First-principles data

1. Ca4Ir (No. 221), Au on the Ir site (Au_Ir), 1 out of 8: vdW-DF2 (remark: doubtful: it includes the strain energy of another functional's geometry) substitution energy E_sub -0.43 eV
2. TaNb2N3 (No. 44), neutral missing N atom (V_N) (site 2 of 4), cell size N_atoms = 24: r2SCAN average displacement of first-nearest-neighbor atoms away from the defect site 0.012 Å, maximum host-atom displacement Δr_max 0.021 Å
3. (1 1 0)-oriented SrV3O8 surface (No. 12), 14.0 Å thin film: LDA electron affinity 4.74 eV
4. SBN50 (No. 10): PBEsol ΔEf -2.94 eV per atom